Simulation summary

crystal  system  method  remark  result
hydroxylated (101) surface of α-cristobalite SiO2, 4.9 OH nm⁻², all single silanols  reaction O-H* + FeCp2 → O-Fe(C5H5)* + CpH (first ligand exchange), surface cell area 1.63 nm²  HSE06-D3(BJ)//r²SCAN+rVV10  not checked against measurements  pre-reaction adsorption energy, negative when bound -0.78 eV; reaction energy from separated reactants to separated products 0.36 eV; reaction energy at the most stable site found, from separated reactants to separated products 0.30 eV
gas-phase oxidative addition Ru(CH3)Cp(CO) + CH3OH → RuH(CH3O)(CH3)Cp(CO)  -  r²SCAN-D4//ωB97X-D3(BJ)  the same calculation in ωB97M-V missed its lab check on activation energies  singlet TS enthalpy relative to isolated reactants (T = 298 K) -0.8 kJ mol⁻¹
amorphous La2Si2O7  reaction Si-O + H2 → Si-H + H-O of one molecule with one Si-O bond, at one 1.61 Å bond picked as typical, with the attacked Si bonded to 4 O, and the leaving O to 1 Si and 2 La at angles of 100° and 143° to the bond, in the product  r²SCAN+rVV10  a learned potential made the glass; other bonds change too; the attacked bond doesn't fully break  partial charge of the attacked silicon from Bader analysis 3.14 e; Bader charge on the leaving O atom -1.50 e; Bader charge of the molecule's attacking hydrogen -0.67 e; q_Bader(transferred H) 0.66 e
the reactant complex of the gas-phase protolysis Al(CH3O)(CH3)Cl + CH3OH → Al(CH3O)2Cl + CH4  singlet  ωB97X-D3(BJ)  -  S − S(separated reactants) at 298 K and 1 bar -157.7 J/(mol K); Hirshfeld fragment charge (first reactant) -0.30 e
the aqueous cleavage of the Ge-O bond of Ge(OH)3-OSiH3 (a cluster model of SiGe's oxide) by acid hydrolysis with H3O⁺  no further explicit waters, etchant at 1 mol/L, associative path  ωB97M-V/SMD//B3LYP-D4  this method missed its lab check; with so few waters the separated reactants lie too high, so the etchant seems too reactive  electronic energy of the entrance-channel complex relative to the separated-reactant asymptote -40.3 kJ mol⁻¹; electronic energy of the first saddle point (Ge–O bond making with H transfer) relative to the separated-reactant asymptote 2.1 kJ mol⁻¹; electronic energy of the adduct intermediate relative to the separated reactants -32.8 kJ mol⁻¹; Eel(product complex) − Eel(separated reactants) -16.7 kJ mol⁻¹
bare Ru(0001) surface  Mo atom (bonded to 4 N, and to Ru of the surface) of intact adsorbed Mo(NtBu)2(NMe2)2, adsorbed at a surface density of 0.63 × 10¹⁴ per cm²  RPBE ΔSCF on r²SCAN+rVV10 geometries  not checked against measurements; partly dissociated, with a bond stretched by over 18%; less sure for a transition metal in a compound  core-level Mo 3d5/2 binding-energy shift (relative to Mo bonded to 4 N in gaseous Mo(NtBu)2(NMe2)2, after adding the adsorbate-free surface's work function) -1.31 eV
cubic CeO2  C at the O position, μi = μi(pure element) for every species  rev-vdW-DF2 with HSE06 band edges  an unsure finite-size correction; not checked against measurements  E_form (EF at midgap) 3.54 eV; stable charge state q at midgap EF 6 e
bixbyite Y2O3  N at the O position neighboring interstitial H, charge +1, spin 1/2, about C1 symmetry, nucleus: N with 1 H at 1.04 Å and 4 Y at 2.40 to 2.60 Å, part of the defect and with the most spin  DFT-HSE06  this charge is never the stable one  ¹⁴N A-tensor eigenvalue of smallest magnitude -15.5 MHz; ¹⁴N A-tensor eigenvalue of intermediate magnitude -16.9 MHz; ¹⁴N hyperfine A-tensor eigenvalue with the largest absolute value 93.4 MHz; core contribution to A_iso(¹⁴N) -36.4 MHz